The ligand transfer F* + BCl3 → Cl* + BFCl2, which hands Cl to a top Si atom (originally bonded to 3 N and 1 F) on β-Si3N4(0001) with 6.0 F and 6.0 NH per nm² (1.50 nm² cell) was studied in rev-vdW-DF2//r2SCAN+rVV10 (remark: not checked against measurements), where its initial-state adsorption energy E_ads (negative values indicate binding) equals -0.31 eV, its overall reaction energy, separated reactants to separated products equals 0.03 eV, its energy of the adsorbed product state with respect to the separated reactants equals -0.18 eV and its product desorption energy equals 0.21 eV.
Within ωB97X-D3(BJ), gaseous CoCl3⁻ (quartet, anion of: cobalt trichloride) is found to have a harmonic frequency 1 of 6 (lowest to highest) of 92 cm-1, a harmonic frequency 2 of 6 (lowest to highest) of 95 cm-1, a harmonic frequency 3 of 6 (lowest to highest) of 98 cm-1, a harmonic frequency 4 of 6 (lowest to highest) of 296 cm-1, a harmonic frequency 5 of 6 (lowest to highest) of 369 cm-1 and a harmonic frequency 6 of 6 (lowest to highest) of 369 cm-1.
Within PBEsol, Mg2Ga (space group No. 190) (r2SCAN structure) is found to have a ballistic-limit conductance per cross-sectional area, current crossing the (0001) plane of 0.492 ×10¹⁵ S/m², a ballistic-limit conductance per cross-sectional area, current crossing the (10-10) plane of 0.376 ×10¹⁵ S/m², a ballistic-limit conductance per cross-sectional area, current crossing the (11-20) plane of 0.373 ×10¹⁵ S/m² and a ballistic-limit conductance per cross-sectional area, current crossing the (10-11) plane of 0.465 ×10¹⁵ S/m².
the gas-phase dissociation Ir(allyl)(CO)3 → Ir(CO)3 + allyl was studied in PBE0-D3(BJ)//ωB97X-D3(BJ) (remark: not checked against measurements), where its BDE at 0 K equals 2.79 eV.
Within transition-state theory on rev-vdW-DF2//r2SCAN+rVV10, the reaction O-[C3H9Si]* + MoOF4 → O-MoOF3* + [C3H9Si]F at a full inhibitor layer of (dimethylamino)trimethylsilane (bound by SiMe3(NMe2) + H* → SiC3H9* + C2H7N; 2.8 per nm²) on non-crystalline SiO2 with 4.1 surface OH groups per square nanometer (1.45 nm² cell, gas at 10 Pa) (remark: not checked against measurements; an unconfirmed saddle; one patch of a glass that a learned potential made; the slab has a lower form; with estimated vibrations) is found to have an Arrhenius parameter E_a for the rate constant from the adsorbed state at 400 °C of 1.22 eV, a log10 of the surface reaction rate constant relative to the adsorbed state, k in s⁻¹, T = 400 °C of 2.1, a decadic logarithm of the reverse reaction rate constant, k in s⁻¹, at 400 °C of 1.7 and a log10 of the probability of reaction per gas-surface collision at 400 °C of -11.9.
A surface Ru atom (bonded to O and 9 Ru, and to C and Ru of the adsorbate; 1.1 Å below the adsorbate-free surface's top heavy atom; one of 2 alike) beside the adsorbed product of the step Ru(dmbd)(CO)3 → Ru(dmbd)(CO)2* + CO* (dmbd = 2,3-dimethylbutadiene) on Ru(0001) with one hcp-bound O atom per four top-layer Ru atoms (2×2 periodicity) (coverage 0.99 per nm²) was studied in PBEsol ΔSCF on r2SCAN+rVV10 geometries (remark: its lab check passed, but had no case like this; the product may have lower forms), where its Ru 3d5/2 core-level binding energy relative to E_F (calibrated against one experimental peak) equals 280.09 eV and its E_B(Ru 3d5/2) − E_B(substrate Ru 3d5/2) equals 0.10 eV.
the electron-induced dipolar dissociation of gaseous InBr3(CO) into Br⁻ and InBr2(CO)⁺ was studied in ωB97M-V//ωB97X-D3(BJ) (remark: not checked against measurements), where its E_th (thermochemical, 0 K) equals 7.44 eV.
Within r2SCAN, an O atom (bonded to 3 In and 1 Zn; 3.42 Å from the defect) at an O vacancy (charge +2; the missing O was bonded to 2 In and 1 Ga; nearest metals In at 2.2 Å, In at 2.5 Å, Ga at 3.0 Å, Ga at 3.1 Å and In at 3.3 Å) in amorphous In-Ga-Zn oxide (In:Ga:Zn = 3:1:2) (remark: such values missed their lab check; a learned potential made the glass; includes a lasting rearrangement of the glass; the sign means little, as η is near 1) is found to have a nuclear quadrupole coupling constant C_Q of ¹⁷O of 1.73 MHz and a quadrupole asymmetry parameter η of 0.90.
Within DD-PBE0, F on O's site in amorphous In-Zn oxide (In:Zn = 5:1) (mean over sites) (remark: a learned potential made the glass; not checked against measurements; some sites trap no further electrons; some of its traps are shallow in r2SCAN, and may ionise in a larger cell) is found to have a transition level (1-/1+) below E_c of -0.92 eV.
near-interfacial V_O defect containing 2 added H atoms, a-Al2O3 on a-InGaZn4O7 (5.2 Å into the amorphous Al2O3 from interface 1) was studied in HISS (remark: one site in one model; a nearby site is lower; a lower state of another sort isn't counted; includes a wider rearrangement of the stack; a lower structure may be missing; not checked against measurements), where its binding energy against dissociation into 2 free H atoms (positive = bound), with charge +2 conserved equals 4.50 eV and its E_bind(2 H) referenced to free atoms, positive for binding, at E_F = E_C of a-InGaZn4O7 equals 4.50 eV.
The band of the wag of SiH2 bonded to Si (mixed with the wag of H bonded to two Si; one mode per cell) at the reacting site after the step Si2H6(g) → Si2H5* + H* (at the two atoms of one dimer (bare Si and bare Si)) on clean Si0.75Ge0.25(001)-2×1 (2.4 nm² cell) was studied in r2SCAN+rVV10 (remark: the product may have lower forms), where its harmonic wavenumber equals 805 cm-1 and its harmonic wavenumber with deuterium substituted for hydrogen equals 593 cm-1.
Within ωB97X-D3(BJ), gaseous Fe(OH)2⁺ (sextet, cation of: dihydroxoiron) is found to have a Fe partial atomic charge (Hirshfeld) of 1.04 e, a Hirshfeld group charge of each hydroxido ligand of -0.02 e, a spin population (Hirshfeld) of the iron atom of 4.12 and a net Hirshfeld spin on each coordinated OH group of 0.44.
the aqueous oxidation of the Si-H bond of Si(AsH2)(SiH3)(OH)-H (a cluster model of silicon with arsenic) by H2O2 (3 further explicit waters, etchant at 1 mol/L, multistep oxidation) was studied in r2SCAN-D4/SMD//B3LYP-D4 (remark: this method missed its lab check; the change with temperature is unreliable), where its base-10 logarithm of the per-bond Eyring rate in s⁻¹ at 80 °C and an etchant concentration of 1 mol L⁻¹ equals 0.9.
Within ωB97M-V//ωB97X-D3(BJ), the gas-phase dissociation GaMe(OMe)⁻ → Ga(OMe) + CH3⁻ (remark: not checked against measurements) is found to have a 0 K dissociation energy of 2.26 eV.
An O atom (bonded to 3 Ga at 1.87 to 2.03 Å) in amorphous In-Ga-Zn oxide (In:Ga:Zn = 1:4:1) (defect-free, quenched sample 2) was studied in r2SCAN with semicore states (remark: such values missed their lab check; a learned potential made the glass; the sign means little, as η is near 1), where its nuclear quadrupole coupling constant C_Q of ¹⁷O equals -4.11 MHz.
Within r2SCAN+rVV10, the reaction Mo(PhEt)2 → C16H19Mo* + H* (by C-H scission, on the surface's metal atoms; Mo(PhEt)2 = bis(ethylbenzene)molybdenum) at a full inhibitor layer of 3-hexyne (bound by hexyne → C6H9* + ½ H2; 2.8 per nm²), less one molecule per cell, on bare TiN(100) slab (1.78 nm² cell) (remark: an unconfirmed saddle) is found to have a TS bond length of the reacting C–H pair of 1.57 Å, a TS bond length of the reacting H–Ti pair of 2.81 Å and a TS bond length of the reacting C–Ti pair of 2.34 Å.